Calculated properties

## MgZnSe$_2$ (magnesium zinc selenide) [P6$_3$mc, hexagonal]
vdW-DF-cx results
m$_h$* (harmonic average over directions): 0.361 m_0